Calculated properties

hydroxylated m-ZrO2(-111) slab carrying 4.5 bridging OH per nm², reaction [C4H9S]* + Ru(EtCp)2 → EtCp* + [C4H9S]Ru(EtCp)* (Ru(EtCp)2 = bis(ethylcyclopentadienyl)ruthenium) at a full inhibitor layer of butanethiol (bound by BuSH + OH* → C4H9S* + H2O; 3.0 per nm²), less one molecule per cell,, 1.33 nm² supercell by optB88-vdW//r²SCAN+rVV10 (remark: not checked against measurements) → ΔE, separated reactants → adsorbed products 0.40 eV
cleavage reaction C2H2(a) → 2 CH(a) at the Ru/Si-terminated RuSi(110) surface (structure type CsCl) by r²SCAN+rVV10//rev-vdW-DF2 (remark: not checked against measurements) → energy of reaction with all species adsorbed separately 0.54 eV
the reaction CH3CH* → CH3* + CH* on Si-terminated NbSi2(10-12) by r²SCAN+rVV10//rev-vdW-DF2 (remark: not checked against measurements) → energy of reaction with all species adsorbed separately -0.58 eV
reaction of adsorbed Al(CH3) with adsorbed H to form adsorbed Al and adsorbed CH4 on Cu(111) by RPBE//rev-vdW-DF2 (remark: this method puts whole depositions too far uphill) → energy of reaction with all species adsorbed separately 0.44 eV
the reaction CF3CHO* → CF3CO* + H* on Rh(211) by RPBE//rev-vdW-DF2 (remark: not checked against measurements) → energy of reaction with all species adsorbed separately -0.13 eV
surface reaction Ti(C2H4)(CH3)Cl2_ads → Ti(CH3)Cl2_ads + C2H4_ads on Al3Ti(110), Al termination by rev-vdW-DF2 (remark: this method puts whole depositions too far uphill) → energy of reaction with all species adsorbed separately 0.47 eV
H-covered InN(0001) surface, reaction GaH(g) + H* → GaH2* (insertion in a surface bond) at a surface In atom, H adatoms at 0.75 per surface atom, 1.30 nm² cell by HSE06-D3(BJ)//r²SCAN+rVV10 (remark: not checked against measurements; its electronic state is in doubt) → E(product) − E(separated reactants) -1.52 eV
the reaction AlHCl* → AlCl* + H* on Ir(111) by rev-vdW-DF2 (remark: this method puts whole depositions too far uphill; a bond is so stretched that an adsorbate may be little more than its pieces) → energy of reaction with all species adsorbed separately 0.08 eV